## Ti3InO [Cmcm], at 3 GPa
r2SCAN results
largest O–ligand distance in the first coordination shell: 2.200 Å
dilatation ΔV/V: -2.055 %

## Zn3InBiSe6 [R3]
r2SCAN results
average electron effective mass: 0.23 m_e

## monoclinic TaPtS4 [P2/m]
HSE06+D3(BJ) results
cell volume per atom: 18.6 Å³ per atom

## Hf5ZrSe8 [P1]
HSE06 results
theoretical band gap Eg: 0.00 eV

## C2H4N2Te2 [P21/c]
r2SCAN+D3(BJ) results
cell volume per atom: 16.0 Å³ per atom

## rhombohedral C6H18B3Cl6N3Pb3 [R3c]
LDA results
remark: doubtful: it includes the strain energy of another functional's geometry
ΔEf: -0.46 eV atom⁻¹

## B19 WIr, +2.4% strain along the [001] axis, no transverse cell relaxation
PET-OMAD-S (machine-learned potential) results
total energy per atom referenced to zero strain: 14.08 meV/atom
uniaxial stress (+ tensile, − compressive): 12.46 GPa

## tetragonal xenon tetrafluoride [I4/m]
mBJ results
remark: doubtful
hole effective mass (harmonic mean over directions): 8.359 m_e

## cubic TiPdNi4 [F-43m], +1.2% [001] uniaxial strain
EAM (force field) results
cell volume per atom: 12.8 Å³ per atom

## rhombohedral Sc3InO6 [R3]
WC results
remark: doubtful
hole effective mass (harmonic mean over directions): 2.496 m_e

## TaNiGe [Pnma]
SevenNet-0 (machine-learned potential) results
ΔEf: -0.47 eV atom⁻¹

## orthorhombic V2Ni3 [Cmcm]
AM05 results
net magnetic moment μ: 0.24 μB/atom